formula & space group & system & theory & remark & result \\
\hline
ZrC & Fm-3m & Rh migration by the vacancy mechanism, on C's site, paired with a vacancy of C, rich limits set by the pure elements or spontaneous vacancies, ignoring other compounds & PBEsol on r2SCAN geometries & the same calculation in r2SCAN missed its lab check; diffusion in real samples may be far faster & activation energy of diffusion with equilibrium vacancies (Zr-rich) 2.22 eV; activation energy of diffusion with equilibrium vacancies (C-rich) 3.19 eV \\
antipolar orthorhombic (Pbca) ZrO2 with Ag on 6.25% of the cation sites and compensating vacancies on 4.69% of the O sites & - & stress-free, one quasi-random Zr30Ag2O61 cell & HSE06 on r2SCAN+rVV10 geometries & not checked against measurements & energy relative to the monoclinic phase 50.5 meV per formula unit \\
SiH$_{3}$CH$_{3}$* → CH$_{3}$* + SiH$_{3}$* on tetragonal WSi$_{2}$(112) (Si-terminated) with 16.9 F/nm² preadsorbed & - & 1.24 nm² cell & rev-vdW-DF2 & this method missed its lab check on clean surfaces' barriers; the layer has a lower arrangement that the search missed; the barrier may be too high, as the path starts above the reactants' lowest state; the surface itself rearranges; counts from the reactant's rearranged layer; the top may be too high, as its layer is in a higher form than the reactant's; may include a further rebuilding of the surface; only an estimate, as no saddle converged; it binds differently on the clean surface & energy of the transition state less that on the clean surface, both relative to the gas 4.55 eV \\
cubic InAl$_{3}$As$_{4}$ & P-43m, cubic & $\mathrm{Co_{i}}$, an ordered alloy & DD-RSH-CAM & - & distance from the Co atom to its nearest neighbour, As (charge +2) 2.49 Å; distance from the Co atom to its nearest neighbour, Al (charge +1) 2.57 Å \\
(0001) face of bare rhenium & - & ordered monolayer of the carboxylic acid C7H6O2 (R-COOH → RCOO* + ½ H2, R = phenyl), 3.81 molecules per nm², 2 per cell & rev-vdW-DF2 & not checked against measurements; a ring has leant over, and binds through its carbons & reaction energy per molecule (from the uncoated surface and the gas, negative if favourable) -1.97 eV; reaction energy per area (from the uncoated surface and the gas, negative if favourable) -7.5 eV/nm² \\
gaseous SiFClI2 & - & name: chlorofluorodiiodosilane & G0W0@ωB97X-D3(BJ)//ωB97X-D3(BJ) & - & binding energy of occupied level 1 (counted from the highest, with levels of like energy grouped) 10.1 eV; binding energy of occupied level 2 (counted from the highest, with levels of like energy grouped) 10.4 eV; binding energy of occupied level 3 (counted from the highest, with levels of like energy grouped) 10.7 eV; binding energy of occupied level 4 (counted from the highest, with levels of like energy grouped) 11.0 eV; binding energy of occupied level 5 (counted from the highest, with levels of like energy grouped) 11.8 eV; binding energy of occupied level 6 (counted from the highest, with levels of like energy grouped) 12.9 eV \\
hafnon (HfSiO$_{4}$) & - & $\mathrm{F_{O}}$–$\mathrm{H_{i}}$ complex, charge -1, spin 1/2, about C1 symmetry, nucleus: Hf with 7 O at 2.16 to 2.34 Å and 1 F at 2.26 Å, with the most spin & r2SCAN on HSE06 geometries & hardly checked against measurements for such a metal; this charge is never the stable one; the orbital term is left out, and may be large; the isotropic part lacks core polarization & isotropic ¹⁷⁷Hf hyperfine coupling a -16.4 MHz; axial ¹⁷⁷Hf hyperfine coupling b (A∥ = a + 2b) -10.6 MHz \\
(111) face of bare silver & - & ordered monolayer of the carboxylic acid C13H10O2 (R-COOH → RCOO* + ½ H2, R = biphenyl-4-yl), 4.63 molecules per nm², 2 per cell & optB88-vdW on rev-vdW-DF2 geometries & not checked against measurements; noisy by about 0.05 eV & work function of the uncoated surface 4.78 eV \\
hydroxylated monoclinic HfO2(001), with 7.6 bridging OH per nm² & - & band of the Hf-Cl stretch of Cl bonded to Hf (one mode per cell) at the reacting site after the step O-H* + O-HfCl3* → (O)2HfCl2* + HCl (earlier: HfCl4 binds at O-H and loses Cl as HCl; one surface proton had also moved), 1.1 nm² cell & r2SCAN+rVV10 & the product may have lower forms; less sure, as it couples to atoms that were held & share of the named motion in the band 75 % \\
α-cristobalite SiO2(101) with 4.9 single silanols per nm² & - & band of the C-C stretch of CH3 bonded to C (mixed with the skeletal bend at C bonded to three C and Hf; 2 modes per cell) at the reacting site after the step O-H* + Hf(MeCp)2Me(OMe) → O-Hf(MeCp)2Me* + MeOH, 1.6 nm² cell & DFT (PBEsol) & not checked against measurements; the product may have lower forms; rough, from few k-points & infrared intensity (per cell, summed over both in-plane directions) 16 km/mol \\
Pd at the coincidence-site-lattice interface Ru(0001)/β-Si$_{3}$N$_{4}$(0001) & - & one solute atom per 1.58 nm², matched at 25:3 surface cells, rotated by 30°, Si3N4 strained by 2.6% and 2.6% & DFT (PBEsol) & not checked against measurements; an idealized interface, with no sites tried inside the Si3N4 & segregation energy from a substitutional site in bulk Ru (negative if bound) (most stable site) -0.84 eV \\
gas-phase protolysis Sc(Me-amd)Cp2 + N2H4 → Sc(NH2NH)Cp2 + HMe-amd & - & HMe-amd: N,N'-dimethylacetamidine, Me-amd: N,N'-dimethylacetamidinate & r2SCAN-D4//ωB97X-D3(BJ) & the same calculation in ωB97M-V missed its lab check on activation energies; the saddle lies below the separated products & activation enthalpy at 298 K (from separated reactants, singlet path) -26.7 kJ/mol \\
SiO$_{2}$-on-silicon system with (001) substrate orientation & - & added Sb atom (bonded to 3 Si at 2.57 to 2.63 Å; 0.3 Å into the Si from the interface) at a Si dangling bond (backed by three Si, a model of the Pb1 centre) with Sb in place of the Si (charge 0; 0.3 Å into the Si from the interface) in a stack & PBEsol ΔSCF on HSE06 geometries & atoms' shifts narrowly missed their lab check; one small model of the interface & difference of the Sb 3d binding energy from that of gaseous SbH3 (the solid's counted from the valence band maximum of Si, and the gas's from the vacuum level) -7.66 eV \\
formation of HCO* and OH* from HCOOH* on ruthenium (0001) precovered with C$_{2}$H$_{5}$ at an areal density of 4.9 × 10¹⁴ cm⁻² & - & 1.02 nm² cell & harmonic transition-state theory on rev-vdW-DF2 & this method missed its lab check on clean surfaces' barriers; the layer has a lower arrangement that the search missed; the search may have missed a lower arrangement of the layer; any barrier to entering the layer is left out & log10 of the reaction probability per collision from the gas (300 °C, if the layer doesn't block it) -1.3 \\
slab model of the monoclinic Hf$_{0.5}$Zr$_{0.5}$O$_{2}$ (001) surface (P21/c, free-standing, 6 cation layers) & - & Hf and Zr in alternate planes, 2×1 cell, bare, doped with 2 Dy for Hf and 1 O vacancy per 53 Å² cell, dopants in the middle layers & LDA on r2SCAN+rVV10 geometries & not checked against measurements; its sign can depend on which middle layer the dopants took & change on doping in the vacuum-level step (face with the higher vacuum level before doping minus face with the lower vacuum level before doping) -0.57 eV \\
amorphous In$_{2}$O$_{3}$ (a-In$_{2}$O$_{3}$) & - & O atom (bonded to 3 In; 3.36 Å from the defect) at interstitial H (charge +1; as a hydroxyl; nearest metals In at 2.4 Å, In at 2.7 Å, In at 2.8 Å, In at 2.9 Å and In at 3.7 Å) & r2SCAN meta-GGA & such values missed their lab check; a learned potential made the glass & quadrupole coupling C_Q of ¹⁷O 3.64 MHz; field-gradient asymmetry η 0.30 \\
protolytic elimination of HF from RuOF$_{3}$I + HI to form RuOF$_{2}$I$_{2}$ in the gas phase & - & - & transition-state theory with Eckart tunneling on r2SCAN-D4//ωB97X-D3(BJ) & the same calculation in ωB97M-V missed its lab check on rates & log10 of the rate constant in cm³ molecule⁻¹ s⁻¹ (100 °C, high-pressure limit) -16.1; log10 of the rate constant in cm³ molecule⁻¹ s⁻¹ (200 °C, high-pressure limit) -15.6; log10 of the rate constant in cm³ molecule⁻¹ s⁻¹ (300 °C, high-pressure limit) -15.3; log10 of the rate constant in cm³ molecule⁻¹ s⁻¹ (400 °C, high-pressure limit) -15.0 \\
polar o-HfO$_{2}$ with 6.25% of the cations replaced by Ca and 3.12% of the O sites left vacant as compensation & - & clamped to the polar phase's (111) plane at 0% biaxial strain, in its own lowest orientation, one quasi-random Hf30Ca2O62 cell & DFT-LDA & not checked against measurements & shortest edge of the pseudocubic cell 4.982 Å; middle edge of the pseudocubic cell 5.042 Å; longest edge of the pseudocubic cell 5.186 Å \\
α-Al$_{2}$O$_{3}$ & R-3c, rhombohedral & $\mathrm{La_{Al}}$–$\mathrm{Y_{Al}}$ complex, charge +1, spin 1/2, about C1 symmetry, nucleus: Al with 6 O at 1.79 to 2.01 Å, 1.97 Å from the atom with the most spin & PBEsol on HSE06 geometries & - & quadrupole coupling eQVzz/h of ²⁷Al 4.27 MHz; net spin on the atom (in its Voronoi cell) -0.005 electrons \\
cubic diamond (C) & - & $\mathrm{Mg_{C}}$, neutral, 2 unpaired electrons, 1e20 defects/cm³ & r2SCAN + T-matrix and Boltzmann transport & this method missed its lab check; leaves out scattering by the defect's spin or reorientation; rough, as its spin state depends on the k-points; rough, as a distortion around the defect is nearly unstable; sensitive to a small gap between the defect's levels & mean phonon-defect scattering rate from the mass change alone (4 THz) 0.047 ns⁻¹; mean phonon-defect scattering rate from the mass change alone (6 THz) 0.27 ns⁻¹; mean phonon-defect scattering rate from the mass change alone (8 THz) 1.0 ns⁻¹; mean phonon-defect scattering rate from the mass change alone (12 THz) 10 ns⁻¹; mean phonon-defect scattering rate from the mass change alone (16 THz) 64 ns⁻¹; mean phonon-defect scattering rate from the mass change alone (24 THz) 49 ns⁻¹ \\
amorphous GaZnO_x (Ga/Zn = 1/5) & - & Zn atom (bonded to 4 O; 3.70 Å from the defect) at interstitial H (charge -1; as H on metal; nearest metals Zn at 1.6 Å, Zn at 1.7 Å, Ga at 3.3 Å, Zn at 3.4 Å and Zn at 3.5 Å) & LAK on r2SCAN geometries & such values missed their lab check; a learned potential made the glass; usually not the lowest form at this charge; includes a lasting rearrangement of the glass & quadrupole coupling C_Q of ⁶⁷Zn -11.5 MHz \\
rutile GeO2 & P42/mnm & Si on Ge's site next to a vacancy of Ge, charge -3, spin 1/2, about C1 symmetry, nucleus: Ge with 6 O at 1.74 to 1.95 Å, 1.93 Å from the atom with the most spin & r2SCAN on HSE06 geometries & - & quadrupole coupling eQVzz/h of ⁷³Ge 38.7 MHz; net spin on the atom (in its Voronoi cell) -0.007 electrons \\
outward migration of atomic sulfur at the silicon-terminated (10-12) surface of NbSi$_{2}$ & - & 1.0 S atoms/nm², from its most stable site up to 2.15 Å deep to that on the surface & rev-vdW-DF2 & not checked against measurements; a host atom moved far off its site; metastable, as a structure with a displaced host atom lies over 1 eV lower; a lower route may have been missed; the saddle leads to a state with a displaced host atom & overall barrier (without zero-point energy) 0.23 eV \\
Ge4Se3S & P-1 & N on Se's site, an ordered alloy, on the 2i site with 3 Ge neighbours at a mean 2.56 Å & HSE06 hybrid DFT & - & distance from the N atom to its nearest neighbour, Ge (charge 0) 1.87 Å; displacement of the N atom from the lattice site (charge 0) 0.52 Å; distance from the N atom to its nearest neighbour, Ge (charge -1) 1.91 Å; displacement of the N atom from the lattice site (charge -1) 0.50 Å \\
amorphous GaZnO_x (Ga/Zn = 1/1) & - & Ga atom (bonded to 4 O; 3.85 Å from the defect) (the lower in coupling of 2 such) at an O vacancy holding two H (charge +2; as one H on metal and a hydroxyl; the missing O was bonded to 2 Ga and 1 Zn; nearest metals Zn at 1.7 Å, Ga at 1.8 Å, Ga at 3.0 Å, Ga at 3.1 Å and Ga at 3.6 Å) & r2SCAN meta-GGA & such values missed their lab check; a learned potential made the glass; includes a lasting rearrangement of the glass; the sign means little, as η is near 1 & quadrupole coupling C_Q of ⁷¹Ga 8.2 MHz; field-gradient asymmetry η 0.92 \\
amorphous In-Zn oxide (In:Zn = 1:3) & - & O atom (bonded to 2 In and 2 Zn; 2.73 Å from the defect) at interstitial H (charge +1; as a hydroxyl; nearest metals Zn at 2.4 Å, Zn at 2.5 Å, In at 2.6 Å, In at 2.7 Å and In at 2.7 Å) & HSE06 on r2SCAN geometries & such values missed their lab check; a learned potential made the glass & quadrupole coupling C_Q of ¹⁷O 2.05 MHz \\
hexagonal Ta$_{2}$AlC & P6$_{3}$/mmc, hexagonal & $\mathrm{Os_{Ta}}$ & optB86b-vdW on r2SCAN geometries & not checked against measurements & solution energy (against bulk Os and bulk Ta) 2.03 eV \\
aqueous reaction H3PO4 + Sc(OH)2(OScCl2(H2O))(H2O) → ScCl2(OP(O)(OH)2)(H2O) + Sc(OH)3(H2O) & - & undissociated molecules at 1 mol/L in pure water, no explicit solvent & PBE0-D3(BJ)/SMD//B3LYP-D4 & checked against only a few measurements & Gibbs energy of reaction at 25 °C 9.1 kJ/mol \\
rhombohedral ZnInGaO$_{4}$ & R3m, rhombohedral & $\mathrm{Pt_{Ga}}$, ordered model, neutral, 1 unpaired electron & DFT (PBEsol) & its small supercell probably lowers the symmetry & on-site force constant of Pt (softest direction) 13.1 eV/Å²; on-site force constant of Pt (intermediate direction) 25.6 eV/Å²; on-site force constant of Pt (stiffest direction) 33.6 eV/Å² \\
wurtzite AlN with Ca on 8.33% of the cation sites and Ti on 8.33% of the cation sites & - & (0001) film at -2% biaxial strain, one quasi-random Al40Ca4Ti4N48 cell, uniform polarization reversal through the layered hexagonal structure & r2SCAN meta-GGA & the same calculation in r2SCAN+rVV10 missed its lab check; real films switch at far lower fields & intrinsic coercive field from the path's steepest slope (forward) 41.3 MV/cm; intrinsic coercive field from the path's steepest slope (backward) 39.9 MV/cm \\
the aqueous cleavage of the Ga-O bond of Ga(OH)2(H2O)-OSi(OH)3 (a cluster model of a silicate of Ga) by H3PO4 & - & 3 further explicit waters, etchant at 1 mol/L, a path on which the metal first binds the new group & ωB97M-V/C-PCM//B3LYP-D4 & this method missed its lab check; includes the metal's uptake of water; the metal may hold too few waters; forms with a further bridge, which can be much lower, were left out & Gibbs energy of the product complex relative to the separated reactants (25 °C) -29.5 kJ/mol \\
cubic PtAl$_{2}$ & Fm-3m, cubic & $\mathrm{Sc_{Pt}}$ & r2SCAN meta-GGA & - & Bader charge of Sc 1.28 e; magnetic moment of Sc 0 μB; relaxation volume 11.2 Å³; shortest Sc-Al distance 2.83 Å; shortest Sc-Pt distance 3.33 Å \\